Computed values

| Compound | Case | Functional | Remark | Result |
|---|---|---|---|---|
| amorphous In-Ga-Zn oxide (In:Ga:Zn = 2:3:1) | O atom (bonded to 3 Ga; 3.78 Å from the defect) at interstitial H (charge +1; as a hydroxyl; nearest metals Ga at 2.4 Å, In at 2.6 Å, In at 2.9 Å, Zn at 3.0 Å and Ga at 3.1 Å) | LAK on r2SCAN geometries | such values missed their lab check; a learned potential made the glass; includes a lasting rearrangement of the glass | oxygen-17 quadrupolar coupling C_Q 5.48 MHz |
| amorphous In-Ga-Zn oxide (In:Ga:Zn = 4:2:3) | O atom (bonded to 2 In and 2 Zn; 3.90 Å from the defect) at interstitial H (charge +1; as a hydroxyl; nearest metals Zn at 2.3 Å, Zn at 2.4 Å, Zn at 2.4 Å, In at 2.5 Å and Ga at 3.0 Å) | LAK on r2SCAN geometries | such values missed their lab check; a learned potential made the glass | oxygen-17 quadrupolar coupling C_Q 3.02 MHz |
| a-InGaZnO₄ (cooling rate 3 K/ps) | O atom (bonded to 2 In and 1 Zn; 2.50 Å from the defect) at an O vacancy (charge 0; the missing O was bonded to 2 In, 1 Ga and 1 Zn; nearest metals Ga at 1.5 Å, Zn at 1.8 Å, In at 2.0 Å, In at 2.5 Å and Zn at 3.3 Å) | LAK on r2SCAN geometries | such values missed their lab check; a learned potential made the glass | oxygen-17 quadrupolar coupling C_Q 5.33 MHz |
| non-crystalline In-Zn oxide of metal composition In:Zn = 2:1 | O atom (bonded to 3 In at 2.05 to 2.34 Å), non-defective cell, melt-quench realization 1 | r2SCAN | such values missed their lab check; a learned potential made the glass | oxygen-17 quadrupolar coupling C_Q -4.19 MHz; quadrupolar asymmetry 0.18 |
| non-crystalline In–Ga–Zn oxide with [In]:[Ga]:[Zn] = 1:3:2 | O atom (bonded to 1 Ga and 2 Zn; 2.93 Å from the defect) at an O vacancy (charge 0; the missing O was bonded to 2 Ga and 1 Zn; nearest metals Ga at 1.6 Å, Ga at 1.7 Å, Zn at 1.8 Å, Ga at 3.7 Å and Zn at 3.9 Å) | r2SCAN | such values missed their lab check; a learned potential made the glass; the sign means little, as η is near 1 | oxygen-17 quadrupolar coupling C_Q 4.12 MHz; quadrupolar asymmetry 0.96 |
| non-crystalline In-Zn oxide of metal composition In:Zn = 1:3 | O atom (bonded to 4 Zn; 3.58 Å from the defect) at an O vacancy (charge 0; the missing O was bonded to 1 In and 3 Zn; nearest metals Zn at 1.7 Å, In at 1.9 Å, Zn at 2.1 Å, Zn at 2.4 Å and Zn at 3.2 Å) | r2SCAN | such values missed their lab check; a learned potential made the glass; it may ionize in a larger cell | oxygen-17 quadrupolar coupling C_Q 3.88 MHz; quadrupolar asymmetry 0.03 |
| non-crystalline In-Ga oxide of metal composition In:Ga = 1:1 | O atom (bonded to 4 In; 3.72 Å from the defect) (the lower in coupling of 2 such) at interstitial H (charge -1; as a hydroxyl; nearest metals In at 2.7 Å, In at 2.7 Å, Ga at 2.9 Å, In at 3.0 Å and In at 3.0 Å) | r2SCAN | such values missed their lab check; a learned potential made the glass; metals trap two of the electrons, and in HSE06 such forms are almost never as stable as charge +1 | oxygen-17 quadrupolar coupling C_Q -1.83 MHz; quadrupolar asymmetry 0.60 |
| amorphous In-Ga-Zn oxide (In:Ga:Zn = 3:1:2) | O atom (bonded to 2 In and 1 Ga; to 1 In, 1 Ga and 1 Zn without the defect; 3.71 Å from the defect) at interstitial H (charge +1; as a hydroxyl; nearest metals Zn at 2.4 Å, In at 2.5 Å, Ga at 2.6 Å, Ga at 2.9 Å and In at 2.9 Å) | r2SCAN | such values missed their lab check; a learned potential made the glass; includes a lasting rearrangement of the glass | oxygen-17 quadrupolar coupling C_Q 5.48 MHz; quadrupolar asymmetry 0.67 |
| non-crystalline In–Ga–Zn oxide with [In]:[Ga]:[Zn] = 4:1:1 | O atom (bonded to 2 In and 1 Ga; 3.87 Å from the defect) at interstitial H (charge -1; as a hydroxyl; nearest metals In at 2.3 Å, Zn at 2.4 Å, In at 2.5 Å, Zn at 2.5 Å and In at 2.7 Å) | LAK on r2SCAN geometries | such values missed their lab check; a learned potential made the glass; it may ionize in a larger cell; metals trap two of the electrons, and in HSE06 such forms are almost never as stable as charge +1 | oxygen-17 quadrupolar coupling C_Q 5.72 MHz |
| non-crystalline In-Zn oxide of metal composition In:Zn = 5:1 | O atom (bonded to 3 In and 1 Zn at 2.03 to 2.18 Å), non-defective cell, melt-quench realization 2 | r2SCAN | such values missed their lab check; a learned potential made the glass | oxygen-17 quadrupolar coupling C_Q -1.43 MHz; quadrupolar asymmetry 0.44 |
| non-crystalline In-Zn oxide of metal composition In:Zn = 1:1 | O atom (bonded to 1 In and 3 Zn at 1.98 to 2.14 Å), non-defective cell, melt-quench realization 2 | LAK on r2SCAN geometries | such values missed their lab check; a learned potential made the glass | oxygen-17 quadrupolar coupling C_Q -2.04 MHz |
| amorphous In-Ga-Zn oxide (In:Ga:Zn = 2:1:1) | O atom (bonded to 2 In and 1 Zn at 2.06 to 2.18 Å), defect-free, quenched sample 2 | r2SCAN | such values missed their lab check; a learned potential made the glass | oxygen-17 quadrupolar coupling C_Q 2.10 MHz; quadrupolar asymmetry 0.29 |